First-principles data

At the hybrid DFT (HSE06) level, Al<sub>2</sub>SiO<sub>5</sub>/GaN(0001) interface with a nearby oxygen vacancy (depth 4.0 Å in a-Al<sub>2</sub>SiO<sub>5</sub> from interface 1 (Ga-face GaN (0001) against Al<sub>2</sub>SiO<sub>5</sub>), site coordinated by 2 Al and 1 Si) (remark: one site in one model; one charge is only metastable; a nearby site is lower; a lower state of another sort isn't counted; includes a wider rearrangement of the stack; a lower structure may be missing; this method missed its lab check; includes rebonding) shows a vertical level above valence band of GaN (charge +1 to +2) of 1.40 eV, a relaxation energy after the vertical transition (charge +1 to +2) of 2.01 eV and a mass-weighted displacement ΔQ between the charge states (+2/+1) of 17.5 amu^½ Å.
At the r²SCAN+rVV10 level, Na (isolated adatom) on ZrO<sub>2</sub> (monoclinic, bare (-111) face) shows a distance to the nearest O atom (at its lowest site) of 2.26 Å, a height above the clean surface's outermost atom (at its lowest site) of 1.47 Å, a Bader charge (at its lowest site) of 0.81 e and a magnitude of its Hirshfeld spin moment (at its lowest site) of 0.21 μB.
At the r²SCAN+rVV10 level, the band of the bend of OH bonded to Hf and In (the lower in wavenumber of 2 such; one mode per cell) at the reacting site after the step O-H* + InMe3 → O-InMe2* + CH4 on hydroxylated monoclinic HfO2(-111), with 2.3 terminal OH and 2.3 bridging OH per nm² (1.3 nm² cell) (remark: not checked against measurements; noisy force constants; the product may have lower forms) shows an infrared intensity (per cell, field normal to the surface) of 0.7 km/mol.
According to r²SCAN+rVV10, tetragonal (P42/nmc) Hf0.5Zr0.5O2 with Gd on 6.25% of the cation sites, Si on 3.12% of the cation sites and compensating vacancies on 1.56% of the O sites (stress-free, one quasi-random Zr15Hf14Gd2SiO63 cell) has a density of 8.105 g/cm³ and an effective polar phonon frequency of 236 cm-1.
According to DFT (r2SCAN), a Zn atom (bonded to 4 O; 2.98 Å from the defect) at an O vacancy holding one H (charge +1; as H on metal; the missing O was bonded to 1 In, 2 Ga and 1 Zn; nearest metals Ga at 1.8 Å, In at 2.0 Å, Ga at 2.6 Å, Zn at 3.1 Å and Ga at 3.2 Å) in amorphous In-Ga-Zn oxide (In:Ga:Zn = 3:2:1) (remark: such values missed their lab check; a learned potential made the glass) has a quadrupole coupling C_Q of ⁶⁷Zn of 38.8 MHz and a field-gradient asymmetry η of 0.44.
At the r²SCAN+rVV10//rev-vdW-DF2 level, SiH<sub>4</sub>_ads + I_ads → SiH<sub>3</sub>_ads + HI_ads on the Si-terminated tetragonal MoSi<sub>2</sub>(112) surface pre-covered by 5.6 iodine atoms per square nanometre (A = 1.24 nm²) (remark: the same calculation in rev-vdW-DF2 missed its lab check on clean surfaces' barriers; the surface itself rearranges; the layer rearranges into a higher form than its reference, and a lower one may exist; the search may have missed a lower arrangement of the layer) shows an activation barrier from the separately adsorbed reactants of 1.57 eV.
At the r²SCAN+rVV10 level, initially unpassivated ruthenium (10-10) surface with iodine adsorbed to an areal density of 2.2 atoms/nm² (cell area 0.92 nm²) (remark: r2SCAN+rVV10's magnetism here may be an artefact) shows a mean Bader charge before the modification (surface Ru bonded to 1 I of the added atoms) of -0.04 e, a mean Bader charge after the modification (surface Ru bonded to 1 I of the added atoms) of 0.01 e, a mean length of the intact back bonds to Ru before the modification (surface Ru bonded to 1 I of the added atoms) of 2.627 Å and a mean length of the intact back bonds to Ru after the modification (surface Ru bonded to 1 I of the added atoms) of 2.643 Å.
At the PBEsol on HSE06 geometries level, chromium substituting for tin (CrSn) in rutile SnO<sub>2</sub> (charge -1, spin 3/2, about D2h symmetry, nucleus: O with 1 Cr at 2.02 Å and 2 Sn at 2.04 Å, 2.02 Å from the atom with the most spin, mean of 2 alike) (remark: not a gapped ground state in this method) shows an isotropic ¹⁷O hyperfine coupling a of 0.81 MHz, an axial ¹⁷O hyperfine coupling b (A∥ = a + 2b) of -0.41 MHz, a quadrupole coupling eQVzz/h of ¹⁷O of 5.99 MHz and a net spin on the atom (in its Voronoi cell) of 0.004 electrons.